First-principles data

monoclinic Ba3Zn2Sn4 in No. 12 / r2SCAN / energy of formation: -0.66 eV/atom